amorphous SiO2 surface with OH at an areal density of 4.1 nm⁻², C atom (in a molecule with no bond to the surface; bonded to 3 H and C) of intact adsorbed RuCpEt(CO)2, coverage 0.69 per nm² by r2SCAN ΔSCF on r2SCAN+rVV10 geometries (remark: its lab check passed, but had no case like this; one small patch, and a learned potential made the glass; the surface is metastable, as it has a lower form) => C 1s XPS peak position on a binding-energy scale zeroed at the adsorbate-free surface's vacuum level and calibrated with one measured line 289.73 eV
clean Ru(0001), C atom (bonded to H, 2 C and Ru, and to Ru of the surface; one of 2 alike) of intact adsorbed Ru(EtCp)2, coverage 0.99 per nm² by r2SCAN ΔSCF on r2SCAN+rVV10 geometries (remark: its lab check passed, but had no case like this; at best metastable, as a reacted form is lower) => BE(C 1s) relative to the Fermi edge with single-line experimental calibration 284.90 eV